Calculated properties

crystal & symmetry & system & method & Bader partial charge q on one germanium atom lying 0.7 Å from the defect center [e] & mean Bader charge per atom for 3 Ge atoms lying 2.5 Å from the defect center [e] & mean Bader charge per atom for 3 Ge atoms lying 4.0 Å from the defect center [e] & mean Bader charge per atom for 3 Ge atoms lying 4.2 Å from the defect center [e] & mean Bader charge per atom for 3 Ge atoms lying 4.6 Å from the defect center [e] & Bader partial charge q on one germanium atom lying 4.8 Å from the defect center [e] \\
\hline
diamond-cubic Ge & Fd-3m & Sb on Ge's site next to interstitial H, at the measured lattice, charge 0 & r2SCAN & 0.26 & 0.00 & 0.04 & -0.02 & 0.02 & 0.00 \\